First-principles data

r²SCAN run on beta-Ge3N4 (space group P63/m), started as P63/m (remark: doubtful: it includes the strain energy of another functional's geometry) finished: formation energy = -0.14 eV/atom; vs measured: Ge3N4 (phase not stated): formation enthalpy = -15.1 kcal/mol (298 K)
GGA-PBEsol run on OsRu3P8 (space group C2/m) finished: formation energy = -0.68 eV/atom